Simulation summary

Formula	Space group	Method	Calculated band gap [eV]
rhombohedral Cu4GaP10	R3m	r2SCAN meta-GGA	0.00